Calculated properties

1. amorphous Ga-Zn oxide (Ga:Zn = 1:2), interstitial H (charge 0; as H on metal; nearest metals Zn at 1.8 Å, Zn at 1.8 Å, Zn at 2.0 Å, Zn at 2.6 Å and Ga at 2.8 Å): LAK on r2SCAN geometries (remark: not checked against measurements; a learned potential made the glass; the structure isn't a minimum in HSE06; this form is never the stable one in HSE06) rms EPR linewidth ΔB_rms (whole pattern, In, Ga and H hyperfine structure) 10.0 mT, RMS field spread σB of the whole In, Ga and H EPR hyperfine pattern about its center of gravity (largest single-nucleus contribution excluded) 1.2 mT, fractional spin participation ratio in a supercell of approximately 160 atoms 0.071
2. non-crystalline In-Zn oxide of metal composition In:Zn = 5:1, O vacancy (charge +1; the missing O was bonded to 3 In; nearest metals In at 2.1 Å, In at 2.5 Å, In at 2.6 Å, In at 3.1 Å and In at 3.3 Å): r2SCAN (remark: not checked against measurements; a learned potential made the glass; it may ionize in a larger cell; this form is never the stable one in HSE06) rms EPR linewidth ΔB_rms (whole pattern, In, Ga and H hyperfine structure) 355.2 mT, RMS field spread σB of the whole In, Ga and H EPR hyperfine pattern about its center of gravity (largest single-nucleus contribution excluded) 47.4 mT, fractional spin participation ratio in a supercell of approximately 170 atoms 0.062
3. non-crystalline Ga-Zn oxide of metal composition Ga:Zn = 1:1, O vacancy (charge +1; the missing O was bonded to 4 Zn; nearest metals Zn at 1.9 Å, Zn at 1.9 Å, Zn at 2.1 Å, Zn at 2.8 Å and Ga at 3.3 Å): LAK on r2SCAN geometries (remark: not checked against measurements; a learned potential made the glass; this form is never the stable one in HSE06) rms EPR linewidth ΔB_rms (whole pattern, In, Ga and H hyperfine structure) 2.2 mT, RMS field spread σB of the whole In, Ga and H EPR hyperfine pattern about its center of gravity (largest single-nucleus contribution excluded) 1.2 mT, fractional spin participation ratio in a supercell of approximately 160 atoms 0.055
4. low-density non-crystalline InGaZnO₄ (mass density 5.53 g/cm³), O vacancy holding one H (charge 0; as H on metal; the missing O was bonded to 2 In and 1 Ga; nearest metals Ga at 1.7 Å, In at 2.6 Å, Ga at 2.9 Å, Zn at 3.2 Å and Ga at 3.5 Å): LAK on r2SCAN geometries (remark: not checked against measurements; a learned potential made the glass; it may ionize in a larger cell; this form is never the stable one in HSE06) rms EPR linewidth ΔB_rms (whole pattern, In, Ga and H hyperfine structure) 510.8 mT, RMS field spread σB of the whole In, Ga and H EPR hyperfine pattern about its center of gravity (largest single-nucleus contribution excluded) 35.7 mT, fractional spin participation ratio in a supercell of approximately 170 atoms 0.051